r2SCAN+U+rVV10 run on WRb₂Cl₆ (#12) finished: Rb RMS displacement per axis at 298 K = 0.187 angstrom, W RMS displacement per axis at 298 K = 0.142 angstrom, Cl RMS displacement per axis at 298 K = 0.176 angstrom